HfS3 (P21/m)
functional: a fit to the RPA's screening (on r2SCAN's bands)
screening wavenumber: 1.34 Å⁻¹

ordered HgSn0.5Si0.5P2 (I-4)
functional: a fit to the RPA's screening (on r2SCAN's bands)
screening wavenumber: 1.22 Å⁻¹

ordered Mg0.2Hg0.8Se0.1S0.9 (P1)
functional: a fit to the RPA's screening (on r2SCAN's bands)
screening wavenumber: 1.25 Å⁻¹

Rb3NbTeS3 (F-43m)
functional: a fit to the RPA's screening (on r2SCAN's bands)
screening wavenumber: 1.16 Å⁻¹

SnOF2 (Pnma)
functional: a fit to the RPA's screening (on r2SCAN's bands)
screening wavenumber: 1.39 Å⁻¹

RaBiO2(BO3) (P-62c)
functional: a fit to the RPA's screening (on r2SCAN's bands)
screening wavenumber: 1.36 Å⁻¹

ordered K0.5Li0.5Ba0.5Ca0.5H3 (F-43m)
functional: a fit to the RPA's screening (on r2SCAN's bands)
screening wavenumber: 1.19 Å⁻¹

Bi2Be2SiO7 (P-421m)
functional: a fit to the RPA's screening (on r2SCAN's bands)
screening wavenumber: 1.37 Å⁻¹